{"formula": "ThTa2O7", "sg": "P-1", "case": "neutral O vacancy (site 4 of 7), 40-atom cell", "xc": "r²SCAN", "remark": "doubtful: the moment doesn't fit the electron count, so bands are partly filled on this k-mesh", "total spin magnetic moment of the cell [Bohr magnetons]": 0.667, "maximum site-projected spin moment [Bohr magnetons]": 0.079}